Calculated properties

SnGe9 (space group R3m), Ga substituting for Sn, 1 in 4; GGA-PBEsol; DOS within ~0.4 eV of EF: 0.088 states/eV per atom